formula; symmetry; system; theory; remark; result
NH2 adsorbed on hydroxylated wurtzite ZnO(10-10), with 3.0 terminal OH, 3.0 bridging OH and 3.0 H2O per nm²; -; coverage 0.75 per nm², intact; ωB97M-V//r²SCAN+rVV10; not checked against measurements; adsorption energy (negative if bound) -0.22 eV
CuAu-type GaInAs2; -; lithium diffusing interstitially, an ordered alloy, path: the lowest for long-range travel within one plane, charge +1; PBEsol; not checked against measurements; migration barrier 0.48 eV
NiF3; R-3; -; rev-vdW-DF2; "not checked against measurements; open d shells are described poorly without a U"; energy of formation -1.67 eV/atom
reaction Ta((CH3)3CN)(N(CH3)2)3(NH2)* → Ta((CH3)3CN)(HN(CH3)2)(N(CH3)2)2(NH)* on N-terminated ε-TaN(10-11); -; -; harmonic transition-state theory on optB88-vdW//rev-vdW-DF2; the same calculation in rev-vdW-DF2 missed its lab check on barriers; "log10 of the forward rate constant in s⁻¹ (200 °C) -0.6; log10 of the forward rate constant in s⁻¹ (300 °C) 1.7; log10 of the forward rate constant in s⁻¹ (400 °C) 3.3; log10 of the backward rate constant in s⁻¹ (300 °C) 1.8"
iPr-amd adsorbed on Si-terminated CoSi2(111); -; iPr-amd: N,N'-diisopropylacetamidinate; RPBE//rev-vdW-DF2; the same calculation in rev-vdW-DF2 missed its lab check; formation energy (against CH4(g), NH3(g) and H2(g)) 8.76 eV
indium mononitride; P6_3mc; As replacing N at the I_2 fault, (0001) plane,, charge 0; r2SCAN; -; "Bader charge of As (on the site nearest the fault plane) -0.98 e; distance from As to its nearest atom (on the site nearest the fault plane) 2.492 Å; Bader charge of As (far from the fault) -1.01 e; distance from As to its nearest atom (far from the fault) 2.491 Å; relaxation volume (far from the fault) 18.9 Å³"
gaseous Rh(NCMe); -; name: (acetonitrile)rhodium; ωB97M-V//ωB97X-D3(BJ); not checked against measurements; adiabatic ionization energy (the cation is rearranged) 6.05 eV
short-circuited Ag/PbZr0.5Ti0.5O3/Ag heterostructure (tetragonal P4mm film, all layers (001)-oriented); -; 17 cation planes thick, ending in PbO, ordered alloy, fcc Ag strained to fit the film, single domain, planes counted from the interface that the polarization points away from; r²SCAN+rVV10; "not checked against measurements; an interface reacted"; "mean cation Bader charge in cation plane 1 1.30 e; mean cation Bader charge in cation plane 2 2.44 e; mean cation Bader charge in cation plane 3 1.40 e; mean cation Bader charge in cation plane 4 2.46 e; mean cation Bader charge in cation plane 5 1.40 e; mean cation Bader charge in cation plane 6 2.46 e"
V_Al on the Al-terminated (111) surface of CsCl-type RuAl; -; ideal cut, lowest-energy termination; RPBE; "not checked against measurements; this ideal face wouldn't be stable in equilibrium; uses lower magnetic states in which it wasn't relaxed"; effective formation energy (against the bulk, stoichiometric crystal at 300 °C) 0.31 eV
planar-constrained hexagonal h-Al0.83Sc0.17N with 12.5% of the cations replaced by In; -; stress-free, one quasi-random Al34Sc8In6N48 cell; r²SCAN+rVV10; not checked against measurements; "lattice constant a 3.412 Å; lattice constant c 4.331 Å"
reaction Mo(PhEt)* + O* → Mo(cyclo[C(CHCH3)CHCHCHCHCH])* + OH* on Mo(321); -; PhEt: ethylbenzene; harmonic transition-state theory on optB88-vdW//rev-vdW-DF2; the same calculation in rev-vdW-DF2 missed its lab check on barriers; "log10 of the forward rate constant in s⁻¹ (200 °C, per site at unit coverages) -4.4; log10 of the forward rate constant in s⁻¹ (300 °C, per site at unit coverages) -1.3; log10 of the forward rate constant in s⁻¹ (400 °C, per site at unit coverages) 0.9; log10 of the backward rate constant in s⁻¹ (300 °C, per site at unit coverages) -0.2"
a-SiCN:H (21 at.% H, Si46N32C26H28); -; reaction Si-N + HF → Si-F + H-N of one molecule with one Si-N bond, lowest found in a search over such bonds; r²SCAN on r²SCAN+rVV10 geometries; "barely checked against measurements; the glass is a bond-switching model; this glass's gap and easiest reactions may be those of defects; probably about 0.2 eV too low, to judge by coupled cluster on molecules"; transition-state energy (relative to the free gas and the empty glass) -0.10 eV
a free-standing (001) film of 6 cation layers cut from polar orthorhombic (Pca21) ZrO2; -; polar axis c, with 1 H2O taken up on each face and 1 × (H⁺ taken off on the positive face and H⁺ added on the negative face) per 27 Å² cell; r²SCAN+rVV10; not checked against measurements; "mean bond length in cation layer 1 (counted from the polarization's positive face) 2.094 Å; mean bond length in cation layer 2 (counted from the polarization's positive face) 2.152 Å; mean bond length in cation layer 3 (counted from the polarization's positive face) 2.149 Å; mean bond length in cation layer 4 (counted from the polarization's positive face) 2.149 Å; mean bond length in cation layer 5 (counted from the polarization's positive face) 2.149 Å; mean bond length in cation layer 6 (counted from the polarization's positive face) 2.129 Å"
HfO2:Ba (Pca2₁, 3.12% cation-site substitution, 1.56% of O sites vacant for charge balance); -; (111) film at +3% biaxial strain, one quasi-random Hf31BaO63 cell, single domain, axis 1 the long one and 3 along the polarization as counted from fluorite; LDA; not checked against measurements; "piezoelectric constant e31 -2.51 C/m²; piezoelectric constant e32 -1.84 C/m²; piezoelectric constant e15 -0.51 C/m²; piezoelectric constant e24 0.58 C/m²"
gas-phase dissociative electron attachment e⁻ + IrMe → Ir + CH3⁻; -; -; PBE0-D3(BJ)//ωB97X-D3(BJ); not checked against measurements; thermochemical threshold energy at 0 K 2.84 eV
dissociation of adsorbed AlHI into adsorbed AlI and H on the Al/Rh-terminated RhAl(110) surface; -; -; r²SCAN+rVV10//rev-vdW-DF2; "this method puts whole depositions too far uphill; a bond is so stretched that an adsorbate may be little more than its pieces"; reaction energy (each species adsorbed separately) -0.12 eV
ZnI + H → Zn + HI (all species adsorbed on Cu(111)); -; -; harmonic transition-state theory on RPBE//rev-vdW-DF2; "a lower minimum lies just before the saddle; only an estimate, as no saddle converged"; "log10 of the forward rate constant in s⁻¹ (200 °C, per site at unit coverages) -4.2; log10 of the forward rate constant in s⁻¹ (300 °C, per site at unit coverages) -0.9; log10 of the forward rate constant in s⁻¹ (400 °C, per site at unit coverages) 1.4"
N on O's site in amorphous In-Ga-Zn oxide (In:Ga:Zn = 10:1:1); -; at an O site originally bonded to Zn at 2.03 Å, In at 2.13 Å, In at 2.16 Å, In at 2.37 Å, Fermi level at the conduction band minimum, against ½N2 and ½O2; DD-PBE0; "a learned potential made the glass; not checked against measurements, and a related check on crystals missed; one site in one model"; formation energy (charge -1) 3.61 eV
LaLuO3 crystallized in a perovskite lattice; -; (001) film at +2% biaxial strain, space group P21/m, pseudocubic axes a ≤ b, single domain at 0 K and fixed strain; r²SCAN+rVV10 with PBEsol's Born charges and ε∞; not checked against measurements; "mean static permittivity 32.7; static permittivity normal to the film 25.7; static permittivity along a 34.1; static permittivity along b 38.4; static permittivity along c 25.6"
amorphous oxide with a metal composition of In:Ga:Zn = 4:1:1; -; "O atom (bonded to 3 In and 1 Zn; 2.82 Å from the defect) at an O vacancy holding two H (charge 0; as two H on metals; the missing O was bonded to 2 In, 1 Ga and 1 Zn; nearest metals Ga at 2.0 Å, In at 2.4 Å, Zn at 2.4 Å, In at 2.5 Å and In at 3.2 Å)"; r2SCAN; "such values missed their lab check; a learned potential made the glass"; "quadrupole coupling C_Q of ¹⁷O 2.22 MHz; field-gradient asymmetry η 0.67"
Zn–In pair (neutral atoms, isolated); -; lowest electronic state found, spin-unrestricted; scalar-relativistic r²SCAN; -; "expectation value of S² (0.3 Å apart) 0.76; expectation value of S² (0.35 Å apart) 0.75; expectation value of S² (0.4 Å apart) 0.75; expectation value of S² (0.45 Å apart) 0.76; expectation value of S² (0.5 Å apart) 0.76; expectation value of S² (0.6 Å apart) 0.76"
the reaction CH2CHCH2* + O* → CH2CHCH* + OH* on Rh(111); -; -; r²SCAN+rVV10//rev-vdW-DF2; "the same calculation in rev-vdW-DF2 missed its lab check; the slab's lower magnetic state isn't used"; activation barrier from the separately adsorbed reactants 1.54 eV
the reaction ScCp3* → Sc(cyclo[CCHCHCHCH])Cp2* + H* on Al/Sc-terminated Al3Sc(111); -; -; rev-vdW-DF2; "this method puts whole depositions too far uphill; the surface itself rearranges"; reaction energy (each species adsorbed separately) -0.98 eV
reaction VH3(g) + e⁻ → VH2(g) + H⁻(g); -; -; B2GP-PLYP-D3(BJ)//ωB97X-D3(BJ); not checked against measurements; thermochemical threshold energy at 0 K 1.62 eV